Ca2Pd4Ge3Sb [P-4m2] by r2SCAN meta-GGA → imaginary part of the interband dielectric function at 3 eV 5.0, imaginary part of the interband dielectric function at 5 eV 7.4
La5Ru2Ge [I4/mcm] by r2SCAN meta-GGA → imaginary part of the interband dielectric function at 3 eV 17, imaginary part of the interband dielectric function at 5 eV 6.2
tetragonal VMn4Ga3 [P4/mmm, no. 123] by r2SCAN meta-GGA → imaginary part of the interband dielectric function at 0.5 eV 49, imaginary part of the interband dielectric function at 0.75 eV 30, imaginary part of the interband dielectric function at 1 eV 24, imaginary part of the interband dielectric function at 1.25 eV 27, imaginary part of the interband dielectric function at 1.5 eV 26, imaginary part of the interband dielectric function at 2 eV 20
orthorhombic CaAuZnAl2 [Imm2, no. 44] by r2SCAN meta-GGA → imaginary part of the interband dielectric function at 3 eV 12, imaginary part of the interband dielectric function at 5 eV 4.3
tetragonal La2ZnGa [P4/mmm, no. 123] by r2SCAN meta-GGA → imaginary part of the interband dielectric function at 0.5 eV 47, imaginary part of the interband dielectric function at 0.75 eV 25, imaginary part of the interband dielectric function at 1 eV 37, imaginary part of the interband dielectric function at 1.25 eV 44, imaginary part of the interband dielectric function at 1.5 eV 36, imaginary part of the interband dielectric function at 2 eV 23
monoclinic Y2ZnSi2 [C2/m, no. 12] by r2SCAN meta-GGA → imaginary part of the interband dielectric function at 3 eV 13, imaginary part of the interband dielectric function at 5 eV 9.6
tetragonal K2Mg5Sn3 [I4/mmm, no. 139] by r2SCAN meta-GGA → imaginary part of the interband dielectric function at 0.5 eV 6.3, imaginary part of the interband dielectric function at 0.75 eV 3.3, imaginary part of the interband dielectric function at 1 eV 6.3, imaginary part of the interband dielectric function at 1.25 eV 5.6, imaginary part of the interband dielectric function at 1.5 eV 12, imaginary part of the interband dielectric function at 2 eV 24
HfTiMo4 [F-43m] by r2SCAN meta-GGA → imaginary part of the interband dielectric function at 3 eV 26, imaginary part of the interband dielectric function at 5 eV 12
La3YAu4 [P4/mmm] by r2SCAN meta-GGA → imaginary part of the interband dielectric function at 0.5 eV 48, imaginary part of the interband dielectric function at 0.75 eV 36, imaginary part of the interband dielectric function at 1 eV 27, imaginary part of the interband dielectric function at 1.25 eV 20, imaginary part of the interband dielectric function at 1.5 eV 13, imaginary part of the interband dielectric function at 2 eV 15
orthorhombic CaIn2 [Imma, no. 74] by r2SCAN meta-GGA → imaginary part of the interband dielectric function at 0.5 eV 42, imaginary part of the interband dielectric function at 0.75 eV 34, imaginary part of the interband dielectric function at 1 eV 28, imaginary part of the interband dielectric function at 1.25 eV 27, imaginary part of the interband dielectric function at 1.5 eV 26, imaginary part of the interband dielectric function at 2 eV 30
orthorhombic Y2RhAuIn4 [Amm2, no. 38] by r2SCAN meta-GGA → imaginary part of the interband dielectric function at 3 eV 14, imaginary part of the interband dielectric function at 5 eV 7.0
Cu15Al4Si [P4/mmm] by r2SCAN meta-GGA → imaginary part of the interband dielectric function at 3 eV 11, imaginary part of the interband dielectric function at 5 eV 6.9